| Crystal | Symmetry | System | Theory | Remark | Result |
|---|---|---|---|---|---|
| PdAu2Ag5 | Pbam, orthorhombic | neutral missing gold atom (v_Au), 32-atom cell | DFT (PBEsol) | - | mean density of states in a window of roughly ±0.4 eV centred on EF 0.292 states/eV per atom |
| TaCoCuAl | P4mm | - | HSE06 hybrid DFT | doubtful: it includes the strain energy of another functional's geometry | heat of formation -0.12 eV atom⁻¹ |
| rutile tin dioxide | - | silver at the tin position (Ag_Sn), 1 in 8 | DFT-LDA | doubtful | net magnetic moment of the simulation cell (spin only) 0.500 μ_B; max. atomic spin moment ms 0.166 μ_B |
| Au6Sn3Bi | Cmc21, orthorhombic | - | DFT (PBEsol) | - | heat of formation -0.06 eV atom⁻¹ |
| BaSrCa2Pt | P2/m, monoclinic | lanthanum at the calcium position (La_Ca), 1 in 12 | r2SCAN+D3(BJ)-ATM | - | substitutional energy -0.06 eV |
| LaCoPdP2 | - | (110) slab, about 8 Å thick ({100} on the underlying tetragonal axes), with Fe for the outermost Co | DFT (PBEsol) | - | net magnetic moment μ 0.18 Bohr magnetons per atom |
| Ba2LaRuO6 | R-3 | F substituting for O, 1 in 18 | HISS | not the ground state | calculated energy gap between occupied and unoccupied states 1.069 eV; net magnetic moment of the simulation cell (spin only) 8 μ_B; max. atomic spin moment ms 2.019 μ_B |
| Au3Cu2Ge | P4/mmm, tetragonal | (110) face, 4.4 Å film | r2SCAN+SOC | doubtful | mean density of states in a window of roughly ±0.2 eV centred on EF 0.315 states/eV per atom |
| YSc2AlO6 | R3, rhombohedral | neutral copper in an interstitial position (Cu_i), 40-atom cell | r2SCAN meta-GGA | - | net magnetic moment of the simulation cell (spin only) 1 μ_B; max. atomic spin moment ms 0.210 μ_B |
| SrBiSe2F | P4/nmm, tetragonal | - | rVV10 | - | heat of formation -1.83 eV atom⁻¹ |
| TiPt6Sn | P4/mmm, tetragonal | indium at the tin position (In_Sn), 1 in 4 | r2SCAN+SOC | doubtful: it includes the strain energy of another functional's geometry | substitutional energy -0.59 eV |
| InAl3As3Sb | R3m, rhombohedral | - | GW (G0W0 from PBEsol) | - | calculated largest eigenvalue gap in the neighborhood of the Fermi level 1.153 eV; calculated energy gap between occupied and unoccupied states 1.153 eV |
| Hf5BN4 | I4/m, tetragonal | - | DFT (PBEsol) | - | heat of formation -1.76 eV atom⁻¹ |
| Ta5Cu | C2/m, monoclinic | (110) face, 12.8 Å film | HSE12s | doubtful: it includes the strain energy of another functional's geometry | surface energy γ 2.86 J/m^2 |
| Hf3Zr3AuSb2 | P31m, trigonal | bismuth at the antimony position (Bi_Sb), 1 in 6 | r2SCAN meta-GGA | - | mean density of states in a window of roughly ±0.4 eV centred on EF 0.574 states/eV per atom |
| Ca4Hf4O11 | Pm, monoclinic | lanthanum at the hafnium position (La_Hf) (6-fold site), 1 in 8 | OFR2 | - | net magnetic moment of the simulation cell (spin only) 1 μ_B; max. atomic spin moment ms 0.097 μ_B |
| Ba2LaTaO6 | C2/m, monoclinic | manganese at the tantalum position (Mn_Ta), 1 in 4 | DFT (PBEsol) | - | net magnetic moment of the simulation cell (spin only) 2 μ_B; max. atomic spin moment ms 1.816 μ_B |
| ScIn2Ga2N5 | Cm, monoclinic | silicon at the indium position (Si_In) (site 2 of 2), 1 in 6 | r2SCAN+SOC | - | calculated largest eigenvalue gap in the neighborhood of the Fermi level 1.714 eV; calculated energy gap between occupied and unoccupied states 0.000 eV |
| NiAl4 | I4/mmm, tetragonal | (110) face, 5.9 Å film | SOGGA | - | surface energy γ 1.58 J/m^2 |
| manganese (Mn) | Fm-3m, cubic | iron on a lattice site (Fe_Mn), 1 in 27 | HSE06 hybrid DFT | doubtful: the cell isn't fully relaxed | mean density of states in a window of roughly ±0.4 eV centred on EF 0.704 states/eV per atom |
| α-lanthanum metaborate | - | sulfur at the oxygen position (S_O) (site 1 of 3), 1 in 36 | r2SCAN+D4 | - | calculated largest eigenvalue gap in the neighborhood of the Fermi level 4.589 eV; calculated energy gap between occupied and unoccupied states 4.589 eV |
| Cr3Mo3Ge2 | R32, rhombohedral | - | r2SCAN meta-GGA | - | cell parameter a 6.735 Å; c-axis length 8.223 Å; density ρ 9.085 g/cm³; mean nearest-neighbour distance 2.435 Å; mean bond length at the Mo site for 14-fold coordination 2.768 Å |
| Zr2ZnN | Cmcm, orthorhombic | (001) face, 8.8 Å film | HISS | - | calculated electronic band gap 0.00 eV |
| Cu2Al5 | I4/mmm, tetragonal | (101) face, 8.3 Å film | HSEsol | doubtful: it includes the strain energy of another functional's geometry | surface energy γ 1.29 J/m^2 |